Compound & Symmetry & System & Method & Remark & Result \\
\hline
zincblende AlAs & F-43m & niobium dopant on an aluminum site & HSE06 & a charge may not be stable & highest stable charge 2 e \\
tetragonal perovskite PbTiO3 & - & carbon at an interstitial site & DD-RSH-CAM & a lower state may be missing; a further charge may be stable; this method missed its lab check & highest stable charge 4 e; lowest stable charge -2 e \\
Si2ON2 & Cmc21 & germanium dopant on a silicon site & r2SCAN with HSE06 band edges & - & highest stable charge 0.00 e; lowest stable charge -2 e \\
diamond-cubic Ge & Fd-3m & Mo on Ge's site & HSE06 & a charge may not be stable; a further charge may be stable; this method missed its lab check & highest stable charge 0.00 e; lowest stable charge -1 e \\
fluorite CeO2 & - & tungsten dopant on a cerium site & HSE06 & a further charge may be stable & highest stable charge 2 e; lowest stable charge 0.00 e \\
diamond (C) & - & antimony substitutional & r2SCAN with HSE06 band edges & a further charge may be stable; this method missed its lab check & highest stable charge 1 e; lowest stable charge 0.00 e \\
sphalerite ZnSe & - & nitrogen at an interstitial site & r2SCAN with HSE06 band edges & a lower state may be missing & highest stable charge 1 e; lowest stable charge -1 e \\
α-As2Te3 & C2/m & P on Te's site, on the 4i site with 3 As neighbours at a mean 2.80 Å & r2SCAN+rVV10 with HSE06 band edges & this method missed its lab check & highest stable charge 0.00 e; lowest stable charge -1 e \\
rocksalt MgO & - & aluminum dopant on a magnesium site & DD-RSH-CAM & this method missed its lab check & highest stable charge 1 e; lowest stable charge 0.00 e \\
α-Ga2O3 & - & lanthanum dopant on a gallium site & DD-RSH-CAM & - & highest stable charge 3 e; lowest stable charge 0.00 e \\
In3AlAs4 (indium aluminum arsenide) & P-43m & nickel dopant on an indium site, chemically ordered alloy & r2SCAN+rVV10 with HSE06 band edges & this method missed its lab check & highest stable charge 0.00 e; lowest stable charge -1 e \\
CaF2 (calcium fluoride) & Fm-3m & chlorine dopant on a fluorine site & DD-RSH-CAM & a further charge may be stable; the carriers may be the host's own; a charge may not be stable & highest stable charge 4 e \\